| Compound | Symmetry | System | Functional | Remark | Net spin moment of the cell [μB] | Largest spin moment on one atom [μB] |
|---|---|---|---|---|---|---|
| Al₄AsP₃ | No. 6 | V_Al× (site 8 of 8), supercell of 32 atoms | PBEsol | doubtful | 0.254 | 0.031 |
| BeBr2 | Ibam | neutral Br vacancy, 30-atom cell | rev-vdW-DF2 | - | 1 | 0.167 |
| corundum-type indium sesquioxide | - | Cd_In, substituted fraction x = 1/12 | PBEsol | - | 1 | 0.135 |
| W4SSe7 | P3m1 | neutral S-on-W antisite (site 4 of 4), 36-atom cell | PBE+D3(BJ) | doubtful: the moment doesn't fit the electron count, so bands are partly filled on this k-mesh | 0.511 | 0.123 |